Calculations on the bcc-Mo Σ11[1-10](113) STGB with H impurities (with 1.01 solute atoms per square nanometre) with PBEsol (remark: the same calculation in r2SCAN missed its lab check) yield a lowest segregation energy E_seg,min with respect to the most stable solute site in bulk Mo (negative if bound) of -1.00 eV.